Simulation summary

rhombohedral Pb2SBr2 [R-3m] by r²SCAN+rVV10 -> volume 31.3 Å³/atom
trigonal Sn3TaS7Te [P3m1] by r²SCAN+rVV10 -> density of states within about 0.4 eV of the Fermi level 0.316 states/eV per atom
hexagonal In2SbAs [P-6m2], P = 4 GPa by r²SCAN-L -> density of states within about 0.4 eV of the Fermi level 0.417 states/eV per atom
tetragonal intermetallic AuCu2Mg [I-4m2] by PET-MAD-S 1.6 (machine-learned potential) -> volume 14.4 Å³/atom
orthorhombic Sr2TaNbO7 (strontium tantalum niobium oxide) [Amm2] by HSE06 -> calculated band gap 4.05 eV
CsCdBiBr6 [P312] by WC (remark: doubtful: it relaxed to a cell whose proportions differ from the given one's by over 8%) -> hole mass (harmonic mean over directions) 1.647 m_e, shear modulus (Hill average) 4.30 GPa, elastic constant C44 4.32 GPa
tetragonal intermetallic Pd2AuGa [P4_2/mmc] by PET-OMat-S (machine-learned potential) -> lowest optical phonon at the zone centre (negative if imaginary) -25.15 cm⁻¹
orthorhombic PtSnS2Te2 [Imm2], +2% uniaxial deformation along [010] by r2SCAN -> longest distance from Sn to its first shell of neighbours 2.938 Å, mean transverse strain -0.504 %